DFT results

We ran vdW-DF2 on Ba1 Cl2 Eu1 H2 [Imma] and found that its GH is 19.42 GPa, its E_VRH is 49.50 GPa, its highest Γ-point phonon frequency of the simulation cell is 930.6 cm^-1, its maximum local spin moment is 6.658 μ_B, its ΔE_mix vs. P4/nmm EuHCl and P4/nmm BaHCl is 17.19 meV atom⁻¹ and its polycrystalline Poisson's ratio ν (Hill average) is 0.275.
When Al4 S1 Se1 Si2 [I-4] is calculated with HSE06, the GH is 37.02 GPa, the E_VRH is 94.11 GPa, the ΔE_mix vs. I-42d Al2SiS and I-42d Al2SiSe is 3.292 meV atom⁻¹, the polycrystalline Poisson's ratio ν (Hill average) is 0.271, the longitudinal sound speed in the polycrystalline material is 6.807 km/s and the polycrystalline transverse sound velocity is 3.815 km/s.
When Cd1 Hg2 Se5 Zn2 [R3m] is calculated with PBEsol, the GH is 17.88 GPa, the E_VRH is 48.41 GPa, the elastic tensor component C11 is 80.67 GPa, the elastic tensor component C12 is 40.78 GPa, the elastic tensor component C13 is 39.46 GPa and the elastic tensor component C33 is 97.68 GPa.
We ran MACE-MPA-0 (machine-learned potential) on Ir5 Pt1 Rh2 [C222] and found that its GH is 187.7 GPa, its E_VRH is 482.3 GPa, its highest Γ-point phonon frequency of the simulation cell is 214.1 cm^-1, its ΔE_mix vs. I4/mmm RhPt3 and I4/mmm RhIr3 is 14.84 meV atom⁻¹, its polycrystalline Poisson's ratio ν (Hill average) is 0.285 and its longitudinal sound speed in the polycrystalline material is 5.633 km/s.
When C1 F1 La1 N2 [P21/m] is calculated with PBEsol, the GH is 39.51 GPa, the E_VRH is 103.9 GPa, the polycrystalline Poisson's ratio ν (Hill average) is 0.314, the longitudinal sound speed in the polycrystalline material is 5.399 km/s, the polycrystalline transverse sound velocity is 2.810 km/s and the θD from elastic constants is 396.8 K.
We ran EAM (force field) on Co3 Fe4 Ni9 [R-3m] and found that its GH is 65.88 GPa, its E_VRH is 173.8 GPa, its elastic tensor component C11 is 282.4 GPa, its elastic tensor component C12 is 113.0 GPa, its elastic tensor component C13 is 85.49 GPa and its elastic tensor component C33 is 307.5 GPa.
We ran MACE-MPA-0 (machine-learned potential) on Co2 Ta3 V1 [Fmm2] and found that its GH is 64.57 GPa, its E_VRH is 175.9 GPa, its highest Γ-point phonon frequency of the simulation cell is 240.6 cm^-1, its ΔE_mix vs. I4/mcm Ta2Co and I4/mcm V2Co is 9.810 meV atom⁻¹, its polycrystalline Poisson's ratio ν (Hill average) is 0.362 and its longitudinal sound speed in the polycrystalline material is 4.774 km/s.
When cesium manganese tribromide [P63/mmc] is calculated with HISS (remark: not the ground state), the GH is 3.56 GPa, the E_VRH is 9.75 GPa, the elastic tensor component C11 is 22.45 GPa, the elastic tensor component C12 is 7.57 GPa, the elastic tensor component C13 is 3.85 GPa and the elastic tensor component C33 is 39.00 GPa. Experimentally, it has a C33 of 39.3 GPa (single crystal, 298 K, ultrasonic phase comparison).
When As1 Br1 Mg1 Te2 [C2/m] is calculated with MACE-MPA-0 (machine-learned potential), the GH is 8.97 GPa, the E_VRH is 22.25 GPa, the highest Γ-point phonon frequency of the simulation cell is 252.4 cm^-1, the polycrystalline Poisson's ratio ν (Hill average) is 0.241, the longitudinal sound speed in the polycrystalline material is 2.455 km/s and the polycrystalline transverse sound velocity is 1.434 km/s.
When B1 Cd2 Cl2 Cs1 O3 [R32] is calculated with r2SCAN, the GH is 7.61 GPa, the E_VRH is 20.73 GPa, the elastic tensor component C11 is 58.80 GPa, the elastic tensor component C12 is 26.93 GPa, the elastic tensor component C13 is 17.65 GPa and the elastic tensor component C33 is 21.55 GPa.
When Ga2 S2 Se3 [Cm] is calculated with PET-MAD-S 1.6 (machine-learned potential), the GH is 21.19 GPa, the E_VRH is 48.44 GPa, the highest Γ-point phonon frequency of the simulation cell is 368.0 cm^-1, the polycrystalline Poisson's ratio ν (Hill average) is 0.143, the longitudinal sound speed in the polycrystalline material is 3.420 km/s and the polycrystalline transverse sound velocity is 2.208 km/s.
When In2 Mn1 S6 Zr2 [C2/m] is calculated with PBEsol (remark: not the ground state), the GH is 25.63 GPa, the E_VRH is 62.38 GPa, the maximum local spin moment is 4.113 μ_B, the polycrystalline Poisson's ratio ν (Hill average) is 0.217, the longitudinal sound speed in the polycrystalline material is 4.005 km/s and the polycrystalline transverse sound velocity is 2.408 km/s.
When Au1 Cu3 Ni1 Zr1 [R3m] is calculated with EAM (force field), the GH is 51.82 GPa, the E_VRH is 139.3 GPa, the highest Γ-point phonon frequency of the simulation cell is 366.0 cm^-1, the ΔE_mix vs. F-43m ZrAuCu4 and F-43m ZrAuNi4 is 6.540 meV atom⁻¹, the polycrystalline Poisson's ratio ν (Hill average) is 0.344 and the longitudinal sound speed in the polycrystalline material is 4.475 km/s.
We ran PET-MAD-S 1.6+D3(BJ) (machine-learned potential) on Cu4 Hg2 S5 Si2 Te3 [Pm] and found that its GH is 21.58 GPa, its E_VRH is 58.21 GPa, its highest Γ-point phonon frequency of the simulation cell is 466.1 cm^-1, its ΔE_mix vs. Pmn21 Cu2HgSiS4 and Pmn21 Cu2HgSiTe4 is 46.20 meV atom⁻¹, its polycrystalline Poisson's ratio ν (Hill average) is 0.349 and its longitudinal sound speed in the polycrystalline material is 3.959 km/s.
When Nb4Co5NiAl2 [Amm2] is calculated with MACE-MPA-0 (machine-learned potential), the GH is 72.37 GPa, the E_VRH is 193.4 GPa, the highest Γ-point phonon frequency of the simulation cell is 413.5 cm^-1, the polycrystalline Poisson's ratio ν (Hill average) is 0.336, the longitudinal sound speed in the polycrystalline material is 5.999 km/s and the polycrystalline transverse sound velocity is 2.982 km/s.
We ran MACE-MPA-0 (machine-learned potential) on D022-TiNi3 and found that its GH is 84.07 GPa, its E_VRH is 218.2 GPa, its elastic tensor component C11 is 259.8 GPa, its elastic tensor component C12 is 134.3 GPa, its elastic tensor component C13 is 145.9 GPa and its elastic tensor component C33 is 245.0 GPa.
We ran CHGNet 0.3.0 (machine-learned potential) on Ba1 O6 Ru1 V1 [P312] (remark: not the ground state) and found that its GH is 24.20 GPa, its E_VRH is 65.21 GPa, its elastic tensor component C11 is 134.2 GPa, its elastic tensor component C12 is 75.38 GPa, its elastic tensor component C13 is 47.55 GPa and its elastic tensor component C33 is 75.20 GPa.
We ran MACE-MPA-0+D3(BJ) (machine-learned potential) on Sr2BiSbO2Te3 [Cm] and found that its GH is 21.06 GPa, its E_VRH is 53.27 GPa, its highest Γ-point phonon frequency of the simulation cell is 568.5 cm^-1, its ΔE_mix vs. C2/m Sr2Bi2O2Te3 and C2/m Sr2Sb2O2Te3 is -3.508 meV atom⁻¹, its polycrystalline Poisson's ratio ν (Hill average) is 0.265 and its longitudinal sound speed in the polycrystalline material is 3.223 km/s.
We ran MACE-MPA-0 (machine-learned potential) on Co2 Cu8 Ni3 Pt1 [C2] and found that its GH is 61.59 GPa, its E_VRH is 163.3 GPa, its highest Γ-point phonon frequency of the simulation cell is 246.7 cm^-1, its ΔE_mix vs. Immm CoPt2Cu4 and Immm CoNi2Cu4 is 0.363 meV atom⁻¹, its polycrystalline Poisson's ratio ν (Hill average) is 0.326 and its longitudinal sound speed in the polycrystalline material is 4.901 km/s.
When Ga1 Rh1 Zn2 [P63/mmc] is calculated with PET-OMat-S (machine-learned potential), the GH is 36.42 GPa, the E_VRH is 98.44 GPa, the elastic tensor component C11 is 177.6 GPa, the elastic tensor component C12 is 110.7 GPa, the elastic tensor component C13 is 71.66 GPa and the elastic tensor component C33 is 147.2 GPa.
When CaHfIrGa [F-43m] is calculated with PET-OMat-S+D3(BJ) (machine-learned potential), the GH is 54.79 GPa, the E_VRH is 144.1 GPa, the polycrystalline Poisson's ratio ν (Hill average) is 0.315, the longitudinal sound speed in the polycrystalline material is 4.199 km/s, the polycrystalline transverse sound velocity is 2.184 km/s and the θD from elastic constants is 281.0 K.
We ran PET-MAD-S 1.6 (machine-learned potential) on Ba3OsRu2Rh3P6 [F222] and found that its GH is 45.91 GPa, its E_VRH is 117.0 GPa, its highest Γ-point phonon frequency of the simulation cell is 395.6 cm^-1, its ΔE_mix vs. I-4m2 BaRuRhP2 and I-4m2 BaOsRhP2 is -0.989 meV atom⁻¹, its polycrystalline Poisson's ratio ν (Hill average) is 0.274 and its longitudinal sound speed in the polycrystalline material is 4.537 km/s.
When Fe2 Mn1 Ni2 Pt1 [P4mm] is calculated with PET-OMat-S (machine-learned potential) (remark: not the ground state), the GH is 72.35 GPa, the E_VRH is 189.9 GPa, the elastic tensor component C11 is 274.4 GPa, the elastic tensor component C12 is 51.05 GPa, the elastic tensor component C13 is 162.2 GPa and the elastic tensor component C33 is 270.3 GPa.
We ran PET-OMat-S (machine-learned potential) on Ir2 Se3 Te1 Zr12 [P-6] and found that its GH is 45.19 GPa, its E_VRH is 119.7 GPa, its highest Γ-point phonon frequency of the simulation cell is 233.8 cm^-1, its ΔE_mix vs. P-62m Zr6IrTe2 and P-62m Zr6IrSe2 is 3.591 meV atom⁻¹, its polycrystalline Poisson's ratio ν (Hill average) is 0.324 and its longitudinal sound speed in the polycrystalline material is 4.590 km/s.